| Formula | System | Method | Remark | Result |
|---|---|---|---|---|
| freestanding (001)-oriented tetragonal HfO2 (P42/nmc) thin film with a thickness of 6 cation layers | top and bottom surfaces each with 2 HF added per 25 Å², Miller indices of the 3.6 × 3.6 × 5.2 Å cell | r²SCAN+rVV10 | not checked against measurements; it may have no barrier to the lower form; only metastable | out-of-plane distance between metal-ion layers 1 and 2, numbered from each free surface and averaged over the two 2.763 angstrom; out-of-plane distance between metal-ion layers 2 and 3, numbered from each free surface and averaged over the two 2.537 angstrom; out-of-plane distance between metal-ion layers 3 and 4, numbered from each free surface and averaged over the two 2.541 angstrom |
| vacuum-separated ZrO2 (111) slab containing 5 cation layers and constructed from the monoclinic structure (space group P21/c) | oxygen replaced with nitrogen on both faces, 1 × (3 out, 2 in) per face per 49 Å² cell | r²SCAN+rVV10 | not checked against measurements | out-of-plane distance between metal-ion layers 1 and 2, numbered from each free surface and averaged over the two 2.816 angstrom; out-of-plane distance between metal-ion layers 2 and 3, numbered from each free surface and averaged over the two 2.844 angstrom |
| free-standing (111) slab of polar orthorhombic (Pca21) Hf0.5Zr0.5O2 with 5 cation layers | polar axis [001], Hf planes alternating with Zr planes, adsorbed F⁻ (positive face) and H⁺ (negative face), each at a coverage of 1 per 45 Å² | r²SCAN+rVV10 | not checked against measurements | interplanar spacing of cation planes 1 and 2, indexed from the surface the polarization points toward 2.955 angstrom; interplanar spacing of cation planes 2 and 3, indexed from the surface the polarization points toward 2.943 angstrom; interplanar spacing of cation planes 3 and 4, indexed from the surface the polarization points toward 2.951 angstrom; interplanar spacing of cation planes 4 and 5, indexed from the surface the polarization points toward 2.937 angstrom |